Computed values

With rev-vdW-DF2, we obtain for the dissociation of adsorbed SiClN(CH3)2 into adsorbed SiN(CH3)2 and Cl on Mo/Si-terminated tetragonal MoSi2(110) (remark: not checked against measurements) a reaction energy E_rxn, non-interacting separate adsorbates of -0.07 eV. With optB88-vdW//rev-vdW-DF2, we obtain for splitting of chemisorbed CH3CH into adsorbed CH3C and a hydrogen adatom on Si-terminated C54-type TiSi2(111) (remark: not checked against measurements) a reaction energy E_rxn, non-interacting separate adsorbates of 0.14 eV. Calculations on the reaction SiCl2N(CH3)2* → SiClN(CH3)2* + Cl* on Si-terminated TaSi2(10-12) with rev-vdW-DF2 (remark: not checked against measurements) yield a reaction energy E_rxn, non-interacting separate adsorbates of -0.22 eV. With rev-vdW-DF2//r2SCAN+rVV10, we obtain for the reaction Ru(dmbd)(CO)3 → Ru(dmbd)(CO)2* + CO* (Ru(dmbd)(CO)3 = tricarbonyl(2,3-dimethylbutadiene)ruthenium) at a full inhibitor layer of (dimethylamino)trimethylsilane (bound by SiMe3(NMe2) → SiC5H14N* + ½ H2; 1.9 per nm²) on clean Ru(0001) surface (1.57 nm² surface unit cell) (remark: not checked against measurements; the inhibitors move aside, over an unknown barrier) an energy change of reaction from isolated reactants to adsorbed products of -1.70 eV. With optB88-vdW//r2SCAN+rVV10, we obtain for the reaction Mo(CO)6 → Mo(CO)5* + CO at a full inhibitor layer of acetylacetone (enol) (bound by Hacac + NH2* → C5H7O2* + NH3; 3.4 per nm²), less one molecule per cell, on amorphous Si3N4 with surface densities of 4.3 NH2 and 4.3 NH per nm² (1.16 nm² surface unit cell) (remark: not checked against measurements; its edge-sharing tetrahedra may be unusually reactive; one patch of a glass that a learned potential made; the slab has a lower form) an energy change of reaction from isolated reactants to adsorbed products of 0.71 eV and an energy of the separated products relative to the separated reactants of 0.87 eV. With r2SCAN+rVV10//rev-vdW-DF2, we obtain for the reaction N2H4* + F* → NH2NH* + HF* on the Mo(111) surface (remark: not checked against measurements) a reaction energy E_rxn, non-interacting separate adsorbates of 0.31 eV. Calculations on the etch step (*O)2SiF2 + HCl(g) + H2O(g) → (*O)SiClF2 + *OH + H2O(g) (HCl breaking the Si-O back bond, with H2O as the proton's relay) on α-quartz SiO2(0001) with 9.7 geminal silanols per nm² (1.44 nm² cell) with rev-vdW-DF2//r2SCAN+rVV10 (remark: not checked against measurements) yield an energy of the separated products relative to the separated reactants of 0.67 eV, a reaction energy from separated reactants to separated products at the most favorable site found of 0.22 eV and a reaction energy before product desorption (relative to isolated reactants) of 0.12 eV. Calculations on SiHI3(a) → SiHI2(a) + I(a) on the (110) face of CsCl-prototype RuSi terminated by both Ru and Si with RPBE//rev-vdW-DF2 (remark: not checked against measurements) yield a reaction energy E_rxn, non-interacting separate adsorbates of -1.68 eV. With r2SCAN+rVV10//rev-vdW-DF2, we obtain for the elementary step SiClF3* + * → SiF3* + Cl* on Mo5Si3(110) with Si termination (remark: not checked against measurements) a reaction energy E_rxn, non-interacting separate adsorbates of -1.40 eV. Calculations on the reaction CCH2CHC* + O* → CCHCHC* + OH* on the Ir(211) surface with optB88-vdW//rev-vdW-DF2 (remark: not checked against measurements) yield a reaction energy E_rxn, non-interacting separate adsorbates of 0.11 eV. Calculations on the elementary step CH2CC* + * → CHCC* + H* on Al3Ta(110) with Al termination with RPBE//rev-vdW-DF2 (remark: not checked against measurements) yield a reaction energy E_rxn, non-interacting separate adsorbates of -0.07 eV. With HSE06-D3(BJ)//r2SCAN+rVV10, we obtain for the reaction O-H* + hexyne → O-(hexyne·H)* (hexyne = 3-hexyne) on hydroxylated monoclinic ZrO2 (-111) surface with a bridging OH density of 4.5 nm⁻² (1.33 nm² surface unit cell) (remark: not checked against measurements) a ΔE_rxn (separated reactants → adsorbed products, surface annealed) of -1.45 eV. Calculations on the surface reaction RhH(PF3)* → Rh(PF3)* + H* on the Si-terminated MnP-type RhSi(011) surface (axes b < a < c) with optB88-vdW//rev-vdW-DF2 (remark: this method puts whole depositions too far uphill) yield a reaction energy E_rxn, non-interacting separate adsorbates of 0.11 eV. Calculations on the etch step (*Ge)2GeBr2 → the surface without it + GeBr2(g) (GeBr2 leaving; once the site has reacted with 1 Br2) on Ge(100)-(2×1):Br with one Br per dimer atom (1.28 nm² supercell) with r2SCAN+rVV10 (remark: this method missed its lab check on desorption; includes the strain of a crowded layer) yield a ΔEr (final state: separated products) of 0.45 eV. With optB88-vdW//rev-vdW-DF2, we obtain for the elementary step CFCO* + * → CF* + CO* on Rh(211) (remark: not checked against measurements) a reaction energy E_rxn, non-interacting separate adsorbates of -1.05 eV. With rev-vdW-DF2//r2SCAN+rVV10, we obtain for the reaction Cl* + SiH3Cl → H* + SiH2Cl2 on Cl-terminated Si(100)-(2×1), one Cl per surface dimer atom (1.18 nm² surface unit cell) (remark: not checked against measurements) an energy change of reaction from isolated reactants to adsorbed products of -0.33 eV, an energy of the separated products relative to the separated reactants of -0.07 eV and an energy cost of desorbing the volatile by-product of 0.26 eV. Calculations on the reaction MoI4* + Si* → MoI3* + SiI* on Si-terminated Mo3Si(110) with rev-vdW-DF2 (remark: this method puts whole depositions too far uphill) yield a reaction energy E_rxn, non-interacting separate adsorbates of -0.47 eV. Calculations on the NiSi(111) surface reaction SiCl2N(C(CH3)(NCH(CH3)2))(CH(CH3)2) → SiClN(C(CH3)(NCH(CH3)2))(CH(CH3)2) + Cl (Ni/Si termination, all species adsorbed) with optB88-vdW//rev-vdW-DF2 (remark: not checked against measurements; the surface itself rearranges) yield a reaction energy E_rxn, non-interacting separate adsorbates of -0.61 eV. With r2SCAN+rVV10, we obtain for the reaction NH2* → NH* + H* (decomposition of an adsorbed fragment; the group's H moves to a surface C atom that is two bonds from its site) at two neighbouring top atoms (C-NH2 and bare C) on otherwise hydrogen-covered 4H-SiC(000-1) (surface cell area 0.98 nm²) (remark: not checked against measurements) an energy of reaction of -0.37 eV. Calculations on the reaction MoCl5 → MoCl4* + Cl* at a full inhibitor layer of C6H6 (bound by C6H6 → C6H5* + ½ H2; 2.7 per nm²) on bare W(110) (1.48 nm² cell) with rev-vdW-DF2//r2SCAN+rVV10 (remark: not checked against measurements; the inhibitors move aside, over an unknown barrier) yield an energy change of reaction from isolated reactants to adsorbed products of -1.86 eV. Calculations on the elementary step CH3CH2CH2* → CH3CH2CH* + H* on the Si-terminated (210) surface of TiSi (cell with b < c < a) with optB88-vdW//rev-vdW-DF2 (remark: not checked against measurements) yield a reaction energy E_rxn, non-interacting separate adsorbates of -0.23 eV. Calculations on the reaction [C6H6N]* + Hf(NMe2)4 → NMe2* + [C6H6N]Hf(NMe2)3 (Hf(NMe2)4 = tetrakis(dimethylamido)hafnium) at a full inhibitor layer of aniline (bound by aniline + OH* → C6H6N* + H2O; 3.6 per nm²), less one molecule per cell, on w-CoO(0001) with a bridging OH density of 5.7 × 10¹⁴ cm⁻² (Co native oxide model) (1.40 nm² surface unit cell) with HSE06-D3(BJ)//r2SCAN+rVV10 (remark: not checked against measurements) yield an energy of the separated products relative to the separated reactants of 0.23 eV. With optB88-vdW//r2SCAN+rVV10, we obtain for the reaction Ge-H* + Hf(NMe2)4 → Ge-Hf(NMe2)3* + HNMe2 (Hf(NMe2)4 = tetrakis(dimethylamido)hafnium) on Si0.5Ge0.5(100)(2×1) at 1 ML H coverage (one H on each dimer atom) (1.22 nm² surface unit cell) (remark: not checked against measurements; one random arrangement of the alloy) an energy change of reaction from isolated reactants to adsorbed products of -1.22 eV, an energy of the separated products relative to the separated reactants of -0.49 eV, a ΔEr for non-interacting reactants going to non-interacting products, with the surface annealed of -0.59 eV and an energy cost of desorbing the volatile by-product of 0.73 eV. With optB88-vdW//r2SCAN+rVV10, we obtain for the reaction O-[C4H12NSi]* + MoOCl4 → O-MoCl4(O[C4H12NSi])* at a full inhibitor layer of bis(dimethylamino)dimethylsilane (bound by SiMe2(NMe2)2 + H* → SiC4H12N* + C2H7N; 1.8 per nm²) on OH-terminated amorphous Al2O3 (7.2 OH nm⁻²) (1.11 nm² surface unit cell) (remark: not checked against measurements; one patch of a glass that a learned potential made; the slab has a lower form) an energy change of reaction from isolated reactants to adsorbed products of -0.96 eV.